Calculated properties

crystal; symmetry; theory; enthalpy of formation [eV atom⁻¹]
Zr2ON2; P1; r2SCAN meta-GGA; -2.40
K3Cu2ZnF9; P-3m1; r2SCAN meta-GGA; -2.52